HSE06+D3 predicts that C6H8As2O4S (P2_1/m) (remark: doubtful: two programs disagree under rVV10) has a lattice constant a of 7.428 Å and a lattice constant b of 6.653 Å.
DFT (r2SCAN) predicts that BeCd3S2Se2 (R3m) has a volume of 24.2 Å³/atom.